Simulation summary

Compound  Space group  Case  Method  Remark  Result  lab value
YSc2  R-3m, No. 166  -  optPBE-vdW  -  volume 26.9 Å³ per atom  -
Zr3Te2  I4/mmm  -  r2SCAN+D3(BJ)  -  density of electronic states g(E) within roughly 0.4 eV on either side of the Fermi level 0.554 states/eV per atom  -
MgTi2Pt3  P4/mmm, No. 123  -  PBEsol  -  formation enthalpy -0.90 eV atom⁻¹  -
Al5N4As  I-4m2, No. 119  -  r²SCAN  -  volume 12.3 Å³ per atom  -
Ga7P3As3Sb  R3m, No. 160  -  PBEsol  -  wavenumber of the lowest-lying optical phonon at the Brillouin zone centre (negative if imaginary) 33.23 1/cm  -
SrPt3Al2  P6/mmm, No. 191  in the LaPt3Al2 lattice  r²SCAN  -  electrical resistivity at 300 K 10.4 μΩ-cm  -
wurtzite ZnO  -  (10-10) biaxial strain, ε = +2.4%  LDA  -  calculated minimum direct band gap 0.685 eV  unstrained ZnO (wurtzite, P63mc): band gap 3.2 eV
Ru2AgGa4  I4/mmm  -  BEEF-vdW  -  formation enthalpy -0.10 eV atom⁻¹  -
alpha-Al4SiC4  -  (0001) biaxial strain, ε = -0.75%  HSE06  without LO-TO splitting  highest phonon wavenumber at q = 0 (without LO–TO splitting) 926 1/cm  -
Ru2CuNi  P4mm, No. 99  -  r²SCAN  -  volume 12.4 Å³ per atom  -
CaYAsS  R3m, No. 160  -  HSE06  -  calculated electronic band gap 1.01 eV  -
zincblende MgSe  -  -  LDA  -  formation enthalpy -1.24 eV atom⁻¹  MgSe (phase not stated): formation enthalpy -272.9 kJ/mol
NaGaGeO4  I-4, No. 82  -  MS1  -  hole effective mass mh* harmonically averaged over directions 2.704 m0  -
Mg2STe  R3m, No. 160  -  HSE06  -  calculated electronic band gap 2.32 eV  -
CsKScInCl6  R3, No. 146  -  r²SCAN  -  wavenumber of the lowest-lying optical phonon at the Brillouin zone centre (negative if imaginary) 43.02 1/cm; average electronic part of the relative permittivity 3.148; mean long-wavelength refractive index 1.774; refractive index difference ne − no -0.027  -
IrCuPt4  I422  -  MS-PBEl  -  volume 14.9 Å³ per atom  -
CoPS  Pmn2_1, No. 31  uniaxial strain ∥ [100]: +2%  HSE06  -  calculated electronic band gap 1.32 eV  unstrained CoPS (pyrite-type derivative, tetragonal): band gap 0.4 eV (298 K)
ZrTiAg  I4mm, No. 107  uniaxial strain ∥ [100]: -1%  r²SCAN  -  density of electronic states g(E) within roughly 0.2 eV on either side of the Fermi level 0.639 states/eV per atom; mean Fermi velocity ⟨vF⟩ 3.425 10⁵ m/s; energy difference ΔE with respect to the unstrained lattice 0.676 meV per atom; uniaxial stress (tension positive) -1.106 GPa  -
Mg2Zr2Li  I4/mmm, No. 139  -  HSE06  doubtful: it relaxed to a cell whose proportions differ from the given one's by over 8%  bulk modulus K 58 GPa  -
Mg2Zn4S5Se  Pmm2, No. 25  -  HSE06  -  calculated minimum direct band gap 1.248 eV  -
4H(a)-TaSe2  -  (0001) biaxial strain, ε = -2%  rVV10  without LO-TO splitting  highest phonon wavenumber at q = 0 (without LO–TO splitting) 262 1/cm  -
LiBGeO4  I-4  on the lattice of LiBSiO4  GW (G₀W₀@HSE06)  -  calculated minimum direct band gap 8.949 eV  -
CsCl-type IrAl  -  (110) biaxial strain, ε = +0.75%  PBEsol  -  wavenumber of the lowest-lying optical phonon at the Brillouin zone centre (negative if imaginary) 275.0 1/cm  -
SnSi2Ge2O9  C2, No. 5  -  AM05  -  average electronic part of the relative permittivity 3.644; mean long-wavelength refractive index 1.909  -